Within r2SCAN+rVV10, monoclinic Na2MnHf2Te6 [C2/m, #12] is found to have a volume of 29.9 Å³/atom.
monoclinic BiAsTe3 [P2_1/m, #11] was studied in r2SCAN shifted to the HSE06 gap + spin-orbit coupling, where its static refractive index n(0) equals 5.53, its high-frequency dielectric constant ε∞ equals 30.6, its RI at 589 nm equals 5.06, its optical anisotropy Δn in the long-wavelength limit equals 1.095, its Δn at 589 nm equals 0.387 and its E_onset (direct absorption, α = 1/μm) equals 0.69 eV.